Compound & Case & Functional & Remark & s-orbital spin population in the atom's PAW sphere [electrons] \\
\hline
low-density amorphous InGaZnO₄ (5.24 g/cm³) & H atom (neighbours Zn at 1.74 Å (which has 3 O), Zn at 1.76 Å (4 O); nearest O at 2.39 and 2.49 Å) with the most spin in its sphere at interstitial H (charge 0; as H on metal; nearest metals Zn at 1.7 Å, Zn at 1.8 Å, In at 3.0 Å, Zn at 3.1 Å and Ga at 3.5 Å) & DFT (r2SCAN) & a learned potential made the glass; the structure isn't a minimum in HSE06; this form is never the stable one in HSE06 & 0.188 \\